Formula  Space group  Case  Theory  Result
alpha-cristobalite GeO2  P4_12_12  (1 0 0) face, 5.0 Å film  PBEsol  mean nearest-neighbour distance 1.761 Å; film thickness (nucleus to nucleus) 2.235 Å; smallest interatomic separation 1.747 Å
CrB-type CaSi  Cmcm  (001) surface, 3.9 Å film  PBEsol  mean nearest-neighbour distance 2.656 Å; film thickness (nucleus to nucleus) 2.094 Å; smallest interatomic separation 2.316 Å
Mg6SiGe2  Immm  (1 0 0) face, 9.1 Å film  PBE  mean nearest-neighbour distance 2.721 Å; film thickness (nucleus to nucleus) 6.905 Å; smallest interatomic separation 2.684 Å
YB2  -  (11-20)-cut slab, about 10 Å thick, with Al for the outermost Y  PBEsol  mean nearest-neighbour distance 2.038 Å; z_max − z_min of the atomic positions 7.689 Å; distance from a substituent to the closest unsubstituted atom of the slab 2.554 Å
BaSeS3  P2_1/m  (0 0 1) face, 13.6 Å film  PBEsol  mean nearest-neighbour distance 2.403 Å; film thickness (nucleus to nucleus) 11.81 Å; smallest interatomic separation 2.178 Å
R-Nb2O5  C2/m  (1 0 0) face, 19.4 Å film  PBE  mean nearest-neighbour distance 1.849 Å; film thickness (nucleus to nucleus) 17.49 Å; smallest interatomic separation 1.758 Å
Rb2PdC2  P-3m1  (11-20) face, 8.2 Å film  PBE  mean nearest-neighbour distance 2.105 Å; film thickness (nucleus to nucleus) 5.433 Å; smallest interatomic separation 1.272 Å
Ge2SiC  P3m1  (11-20) face, 9.0 Å film  PBE  mean nearest-neighbour distance 2.093 Å; film thickness (nucleus to nucleus) 8.391 Å; smallest interatomic separation 1.908 Å
MgZnO2  P4/mmm  (110) surface, 17.0 Å film  r²SCAN  mean nearest-neighbour distance 2.112 Å; film thickness (nucleus to nucleus) 14.95 Å; smallest interatomic separation 2.091 Å
ordered Si1.5Ge0.5C  C222_1  (1 1 0) face, 4.5 Å film  PBEsol  mean nearest-neighbour distance 1.908 Å; film thickness (nucleus to nucleus) 3.630 Å; smallest interatomic separation 1.815 Å
Ru3Ni  Cmc2_1  (1 1 0) face, 13.5 Å film  PBE  mean nearest-neighbour distance 2.562 Å; film thickness (nucleus to nucleus) 12.15 Å; smallest interatomic separation 2.466 Å
CoNiSi4  R-3m  (11-20) face, 7.6 Å film  PBE  mean nearest-neighbour distance 2.321 Å; film thickness (nucleus to nucleus) 5.845 Å; smallest interatomic separation 2.294 Å
In  I4/mmm  (1 0 0) face, 10.1 Å film  PBEsol  mean nearest-neighbour distance 3.200 Å; film thickness (nucleus to nucleus) 8.042 Å
CSi3  R3m  (11-20) face, 10.2 Å film  PBEsol  mean nearest-neighbour distance 1.998 Å; film thickness (nucleus to nucleus) 9.903 Å; smallest interatomic separation 1.828 Å
AgCoGaO3  Pmn21  (100) surface, 8.0 Å film  PBE  mean nearest-neighbour distance 1.969 Å; film thickness (nucleus to nucleus) 7.522 Å; smallest interatomic separation 1.827 Å
Sc3Al  -  (111)-cut slab, about 10 Å thick, with Ni for the outermost Sc  PBEsol  mean nearest-neighbour distance 2.511 Å; z_max − z_min of the atomic positions 7.125 Å; distance from a substituent to the closest unsubstituted atom of the slab 2.421 Å
ordered Ga0.2Al0.8P  R3m  (11-20) face, 5.8 Å film  PBEsol  mean nearest-neighbour distance 2.340 Å; film thickness (nucleus to nucleus) 4.263 Å; smallest interatomic separation 2.317 Å
CoPd2Ni  Pmm2  (1 1 0) face, 4.3 Å film  PBEsol  mean nearest-neighbour distance 2.439 Å; film thickness (nucleus to nucleus) 2.227 Å; smallest interatomic separation 2.350 Å
NbOI2  C2  two-dimensional crystal, 2 layers  r2SCAN+D3(BJ)  mean nearest-neighbour distance 2.332 Å; z_max − z_min of the atomic positions 12.04 Å; average layer-to-layer distance 7.449 Å
Ba2AlAs  Amm2  (0 1 0) face, 7.6 Å film  PBE  mean nearest-neighbour distance 3.024 Å; film thickness (nucleus to nucleus) 5.179 Å; smallest interatomic separation 2.610 Å
ZrSnS2Se2  Pm  two-dimensional crystal, 3 layers  PBE+D3(BJ)  mean nearest-neighbour distance 2.588 Å; z_max − z_min of the atomic positions 15.14 Å; average layer-to-layer distance 5.954 Å
AuGa  Pnma  (1 0 0) face, 15.5 Å film  PBE  mean nearest-neighbour distance 2.639 Å; film thickness (nucleus to nucleus) 14.36 Å; smallest interatomic separation 2.616 Å
w-BN  -  (11-20) face, 8.9 Å film  PBE  mean nearest-neighbour distance 1.512 Å; film thickness (nucleus to nucleus) 7.578 Å; smallest interatomic separation 1.417 Å
AuSn2  Fm-3m  (1 1 1) face, 11.6 Å film  PBEsol  mean nearest-neighbour distance 2.860 Å; film thickness (nucleus to nucleus) 9.474 Å; smallest interatomic separation 2.839 Å